Simulation summary

formula	space group	system	method	computed VBM–CBM gap [eV]
Mg₄In₂N	I4₁/amd, #141	-	HISS	0.00
Pb2Bi2S5	P-3m1	sheet, 2 layers	HSE06 hybrid DFT	1.33
ordered AlP₀.₅As₀.₅	I-42d, #122	(110) surface plane, t_film = 5.9 Å	HSE06 hybrid DFT	0.99
Sr₂Pd₃Au₃Ga₂	C2/m, #12	-	v2-sregTM	0.00